crystal	symmetry	system	method	volume [Å³ per atom]
K2VSi3O9	R3	-	PBE+U	15
InAlN2	P3m1	-	PBEsol	13
Mo2S3Te	P-6m2	under biaxial strain of -1% in the (0001) plane	MACE-MPA-0+D3(BJ) (machine-learned potential)	19
HfSn2GeO8	Pmmm	under biaxial strain of +1.6% in the (100) plane	MACE-MPA-0 (machine-learned potential)	12